| Formula | Space group | Theory | Electron MFP at 300 K [nm] |
|---|---|---|---|
| SnAu4Sb3 | Imm2, orthorhombic | phonons alone in PBEsol, at 300 K | 6.3 |
| Al2La2I | P63/mmc, hexagonal | phonons alone in r2SCAN, at 300 K | 9.3 |
| AgOsSc2 | Fm-3m, cubic | phonons alone in PBEsol, at 300 K | 12.3 |
| Al4AuLaGe2 | R-3m, rhombohedral | phonons alone in PBEsol, at 300 K | 14.3 |
| Be5Zr | P6/mmm, hexagonal | phonons alone in PBEsol, at 300 K | 9.4 |
| ZnAuHf | P63/mmc, hexagonal | phonons alone in PBEsol, at 300 K | 5.2 |
| AlHgLi2 | F-43m, cubic | phonons alone in PBEsol, at 300 K | 16.7 |
| In5YbK | P4/mmm, tetragonal | phonons alone in PBEsol, at 300 K | 5.9 |
| Nb4C3 | Pm-3m | phonons alone in PBEsol, at 300 K | 3.7 |
| InRuY2 | P4/mmm, tetragonal | phonons alone in r2SCAN, at 300 K | 9.8 |
| ZnCa | Cmcm, orthorhombic | phonons alone in PBEsol, at 300 K | 6.9 |
| Hg2Mg | I4/mmm, tetragonal | phonons alone in PBEsol, at 300 K | 11.0 |
| MoSc2C2N | P63/mmc, hexagonal | phonons alone in PBEsol, at 300 K | 1.2 |
| Zn2Li2Ge | I41/amd, tetragonal | phonons alone in PBEsol, at 300 K | 6.4 |
| ZnSrSi2 | Cmcm, orthorhombic | phonons alone in PBEsol, at 300 K | 7.4 |
| SnAgZr | P63mc, hexagonal | phonons alone in PBEsol, at 300 K | 4.8 |
| YRu2Ge2 | I4/mmm | phonons alone in PBEsol, at 300 K | 6.5 |
| KNaGa2Al2 | P4mm | phonons alone in PBEsol, at 300 K | 5.1 |
| Rh3Lu | Pm-3m, cubic | phonons alone in PBEsol, at 300 K | 5.7 |
| OsTc2WHf2 | P4/mmm, tetragonal | phonons alone in PBEsol, at 300 K | 37.3 |
| CsIr2As2 | I4/mmm | phonons alone in PBEsol, at 300 K | 9.8 |
| Al2PtSrSi | I4mm, tetragonal | phonons alone in PBEsol, at 300 K | 9.1 |
| GaPa2Sb3 | P-4m2, tetragonal | phonons alone in PBEsol, at 300 K | 8.9 |
| La2AlSi | Amm2 | phonons alone in PBEsol, at 300 K | 2.7 |
| ThTe (thorium monotelluride) | P-6m2, hexagonal | phonons alone in PBEsol, at 300 K | 8.5 |
| CdHgRh | Pmmm, orthorhombic | phonons alone in PBEsol, at 300 K | 27.5 |
| LiRh2Ge | Fm-3m | phonons alone in PBEsol, at 300 K | 32.3 |
| BaPd2Sn | P63/mmc | phonons alone in PBEsol, at 300 K | 7.6 |
| C14 Laves phase Tc2Sc | P63/mmc, hexagonal | phonons alone in PBEsol, at 300 K | 1.9 |
| Zn2BaGeSi | I4mm, tetragonal | phonons alone in PBEsol, at 300 K | 10.9 |
| Zr2N | I41/amd | phonons alone in r2SCAN, at 300 K | 5.0 |
| Ni2BaSi | Pmmn, orthorhombic | phonons alone in PBEsol, at 300 K | 9.5 |